{"formula": "PtIrCu2", "sg": "Fm-3m, no. 225", "case": "on the lattice of PtAgCu2", "xc": "GGA-PBEsol", "D(E) averaged from about 0.2 eV below to about 0.2 eV above EF [states/eV per atom]": 1.638, "average vF [10⁵ m/s]": 2.411, "spin polarisation near the Fermi level [%]": -20.12, "max. atomic spin moment ms [μ_B]": 0.408}
{"formula": "D022 VNi3", "case": "+2.25% shear strain between [100] and [001]", "xc": "r²SCAN", "D(E) averaged from about 0.2 eV below to about 0.2 eV above EF [states/eV per atom]": 0.616, "average vF [10⁵ m/s]": 2.904, "energy difference ΔE with respect to the unstrained lattice [meV/atom]": 2.600, "shearing stress (τ) [GPa]": 3.407}